Simulation summary

Q: What does DFT (PBEsol) give for KTlBr₂ (P3̄m1)?
A: The unit-cell parameter a is 4.533 Å, the cell length c is 7.953 Å, the density is 4.731 g/cm3 and the mean nearest-neighbor separation is 3.280 Å.

Q: What does DFT (PBE) give for MnO (R-3m) (-3% biaxial strain in the (0001) plane)?
A: The unit-cell parameter a is 3.089 Å, the cell length c is 7.698 Å, the density is 5.555 g/cm3, the mean nearest-neighbor separation is 2.197 Å, the shortest Mn–X distance (X in the first shell) is 2.197 Å and the distance from manganese to the furthest atom in its first coordination sphere is 2.197 Å.
Experimentally, unstrained MnO (NaCl type, rhombohedrally distorted, R-3m) has a = 4.45 Å. Experimentally, unstrained MnO (manganosite, Fm-3m) has a density of 5.365 g/cm³ (from cell volume).

Task: estimate the DFT (PBEsol) result for delta′-NbN (P63/mmc).
Answer: unit-cell parameter a 2.953 Å, cell length c 5.496 Å, density 8.557 g/cm3 and mean nearest-neighbor separation 2.189 Å
In experiments on NbN (P63/mmc), a = 2.968, c = 5.549 Å (δ', anti-NiAs type, 298 K). In experiments on NbN (hexagonal), the density is 8.43 g/cm³.

Task: estimate the r2SCAN meta-GGA result for Y₃Sc₂AlN₆ (Cm) (ε_biax = +1.6% in the (100) plane).
Answer: unit-cell parameter a 14.49 Å, lattice constant b 3.311 Å, cell length c 6.637 Å, density 5.003 g/cm3, mean nearest-neighbor separation 2.232 Å and shortest Sc–X distance (X in the first shell) 2.209 Å

Q: What does DFT (PBEsol) give for NbSF2 (P4/mmm)?
A: The unit-cell parameter a is 4.052 Å, the cell length c is 4.677 Å, the density is 3.525 g/cm3, the mean nearest-neighbor separation is 2.104 Å, the shortest Nb–X distance (X in the first shell) is 2.026 Å and the distance from niobium to the furthest atom in its first coordination sphere is 2.026 Å.

Task: estimate the DFT (PBE) result for ErAgOS (I4̄m2).
Answer: unit-cell parameter a 5.176 Å, cell length c 10.76 Å, density 7.443 g/cm3 and mean nearest-neighbor separation 2.478 Å

Q: What does DFT (PBEsol) give for FePd (P6₃/mmc) (ε_biax = +2% in the (0001) plane)?
A: The unit-cell parameter a is 2.727 Å, the cell length c is 8.447 Å, the density is 9.907 g/cm3, the mean nearest-neighbor separation is 2.634 Å, the shortest Fe–X distance (X in the first shell) is 2.634 Å and the distance from iron to the furthest atom in its first coordination sphere is 2.727 Å.

Task: estimate the DFT (PBEsol) result for In₃AlGa₂P₆ (P31m) (ε_biax = -2% in the (0001) plane).
Answer: unit-cell parameter a 6.774 Å, cell length c 6.659 Å, density 4.372 g/cm3, mean nearest-neighbor separation 2.389 Å, shortest Ga–X distance (X in the first shell) 2.351 Å and distance from gallium to the furthest atom in its first coordination sphere 2.381 Å

Task: estimate the PBE+D3(BJ) result for Sn₄S₄Se₃Te (P3m1) (ε_[112̄0] = +1%, uniaxial).
Answer: unit-cell parameter a 3.772 Å, cell length c 23.89 Å, density 5.422 g/cm3, mean nearest-neighbor separation 2.668 Å, shortest Se–X distance (X in the first shell) 2.700 Å and distance from selenium to the furthest atom in its first coordination sphere 2.729 Å

Task: estimate the DFT (PBEsol) result for HfNiGeSi (Pmn2₁).
Answer: unit-cell parameter a 3.879 Å, lattice constant b 5.713 Å, cell length c 5.289 Å, density 9.575 g/cm3, mean nearest-neighbor separation 2.435 Å and shortest Ni–X distance (X in the first shell) 2.327 Å

Q: What does DFT (PBEsol) give for kesterite-type Cu₂ZnSnS₄?
A: The unit-cell parameter a is 5.382 Å, the cell length c is 10.77 Å, the density is 4.678 g/cm3, the mean nearest-neighbor separation is 2.306 Å, the shortest Cu–X distance (X in the first shell) is 2.280 Å and the distance from copper to the furthest atom in its first coordination sphere is 2.282 Å.
Experiment gives it a = 5.43, c = 10.81 Å (tetragonal) and a density of 4.404 g/cm³ (single crystal).

Task: estimate the r2SCAN meta-GGA result for Ta₂O₅ (Pmm2).
Answer: unit-cell parameter a 3.839 Å, lattice constant b 7.335 Å, cell length c 6.198 Å, density 8.409 g/cm3, mean nearest-neighbor separation 1.937 Å and shortest Ta–X distance (X in the first shell) 1.920 Å
As measured, Ta2O5 (phase not stated) has a density of 8.2 g/cm³ (printed as specific gravity).

Q: What does r2SCAN meta-GGA give for Ti3NbSi2Pb2 (Pmmm) (at 16 GPa)?
A: The unit-cell parameter a is 3.746 Å, the lattice constant b is 4.481 Å, the cell length c is 7.786 Å, the density is 8.984 g/cm3, the mean nearest-neighbor separation is 2.689 Å and the ⟨d⟩ from the Pb site to its 12 NNs is 2.864 Å.

Task: estimate the DFT (PBEsol) result for CoSn₂ (I4/mcm) (ε_biax = +3% in the (001) plane).
Answer: unit-cell parameter a 6.467 Å, cell length c 5.311 Å, density 8.864 g/cm3, mean nearest-neighbor separation 2.720 Å, shortest Co–X distance (X in the first shell) 2.655 Å and distance from cobalt to the furthest atom in its first coordination sphere 2.753 Å
In the lab, unstrained CoSn2 (tetragonal, I4/mcm) shows a = 6.361, c = 5.45 Å.

Q: What does DFT (PBE) give for In3AlNSb3 (Pmm2) (-0.5% biaxial strain in the (001) plane)?
A: The unit-cell parameter a is 4.283 Å, the lattice constant b is 4.334 Å, the cell length c is 12.35 Å, the density is 5.436 g/cm3, the mean nearest-neighbor separation is 2.580 Å and the shortest In–X distance (X in the first shell) is 2.355 Å.

Task: estimate the DFT (PBEsol) result for TaNbC2 (P4/mmm).
Answer: unit-cell parameter a 3.144 Å, cell length c 4.445 Å, density 11.26 g/cm3 and mean nearest-neighbor separation 2.222 Å

Task: estimate the DFT (PBE) result for WOsFeB₂ (Pnnm).
Answer: unit-cell parameter a 7.431 Å, lattice constant b 9.511 Å and cell length c 2.939 Å

Task: estimate the DFT (PBE) result for MgCr6Al2GaAs3 (P-6m2) (-0.5% biaxial strain in the (0001) plane).
Answer: unit-cell parameter a 4.977 Å, cell length c 8.498 Å, density 6.236 g/cm3, mean nearest-neighbor separation 2.546 Å, shortest Mg–X distance (X in the first shell) 2.841 Å and distance from magnesium to the furthest atom in its first coordination sphere 3.253 Å

Task: estimate the r2SCAN meta-GGA result for InP3O9 (Cc) (-0.5% biaxial strain in the (001) plane).
Answer: unit-cell parameter a 13.55 Å, lattice constant b 6.578 Å, cell length c 9.708 Å, density 3.398 g/cm3, mean nearest-neighbor separation 1.554 Å and shortest O–X distance (X in the first shell) 1.477 Å
Measurements on unstrained InP3O9 (monoclinic, Cc) find a density of 3.44 g/cm³ (calculated from lattice parameters).

Task: estimate the DFT (PBEsol) result for Fe2CoNi (P4mm).
Answer: unit-cell parameter a 2.883 Å, cell length c 15.82 Å, density 8.685 g/cm3, mean nearest-neighbor separation 2.424 Å, shortest Fe–X distance (X in the first shell) 2.411 Å and distance from iron to the furthest atom in its first coordination sphere 2.883 Å

Q: What does DFT-LDA give for tetragonal SrRuO₃ (I4/mcm)?
A: The unit-cell parameter a is 5.454 Å, the cell length c is 7.779 Å, the density is 6.795 g/cm3, the mean nearest-neighbor separation is 2.062 Å and the shortest interatomic distance involving Ru is 1.945 Å.
Experimentally, SrRuO3 (orthorhombic perovskite, Pnma) has a density of 6518 kg/m³.

Task: estimate the DFT (PBE) result for TiHfCN (P4/mmm) (ε_biax = +1.5% in the (001) plane).
Answer: unit-cell parameter a 3.185 Å, cell length c 4.466 Å, density 9.252 g/cm3, mean nearest-neighbor separation 2.233 Å, shortest Ti–X distance (X in the first shell) 2.233 Å and distance from titanium to the furthest atom in its first coordination sphere 2.252 Å

Q: What does DFT (PBE) give for AgCu₃Ni₂Sn₂ (Amm2) (at 12 GPa)?
A: The unit-cell parameter a is 4.296 Å, the lattice constant b is 5.532 Å, the cell length c is 9.184 Å, the density is 9.940 g/cm3, the mean nearest-neighbor separation is 2.582 Å and the shortest Cu–X distance (X in the first shell) is 2.533 Å.

Q: What does DFT (PBEsol) give for HfZrN2 (P4/mmm)?
A: The unit-cell parameter a is 3.199 Å, the cell length c is 4.520 Å, the density is 10.69 g/cm3, the mean nearest-neighbor separation is 2.260 Å, the shortest Hf–X distance (X in the first shell) is 2.260 Å and the distance from hafnium to the furthest atom in its first coordination sphere is 2.262 Å.